{"formula": "dissociation of adsorbed HCOOH into adsorbed HCOO and H on O-precovered Ru(0001) (9.8 O atoms per nm²)", "case": "periodic surface cell of 1.02 square nanometres", "xc": "r²SCAN+rVV10//rev-vdW-DF2", "remark": "not checked against measurements", "reaction energy (each species adsorbed separately) [eV]": -0.38}
{"formula": "W(110)-(2×1)-O with O in threefold hollows at half-monolayer coverage", "case": "band of the Hf-Cl stretch of Cl bonded to Hf (one mode per cell) at the reacting site after the step HfCl4 → HfCl3* + Cl*, slab model with a cell area of 1.1 nm²", "xc": "rev-vdW-DF2", "remark": "not checked against measurements; the product may have lower forms", "infrared intensity (per cell, field normal to the surface) [km/mol]": 42}
{"formula": "alpha-quartz SiO2", "sg": "P3221", "case": "Mg on Si's site next to P on Si's site, net spin 1 μB at charge -2 and 0 μB at charge -3", "xc": "DFT-HSE06", "remark": "one charge is never the lowest (negative U); the pair isn't bound at some charges; an unsure charge correction; one vibration describes it poorly; such values missed their lab check", "Huang Rhys factor (charge -2, from the geometry of charge -3)": 59, "effective phonon energy (charge -2, along the -2/-3 configuration coordinate) [meV]": 46, "Huang Rhys factor (charge -3, from the geometry of charge -2)": 45, "effective phonon energy (charge -3, along the -2/-3 configuration coordinate) [meV]": 59, "emission width at 0 K (hole capture at charge -3) [eV]": 0.55}
{"formula": "Br-doped 2H-WSe2 (P63/mmc, 6.25% of Se sites substituted, 2.0×10²¹ cm⁻³)", "case": "bulk layered structure, periodically repeated neutral impurities, r2SCAN+rVV10 lattice of the pure host, spin-orbit coupling not included", "xc": "r²SCAN on r²SCAN+rVV10 geometries", "remark": "the same calculation in HSE06 missed its lab check", "optical effective mass along c (undoped host with as many electrons in rigid bands) [m_e]": 0.604, "optical effective mass perpendicular to c (undoped host with as many electrons in rigid bands) [m_e]": 0.652}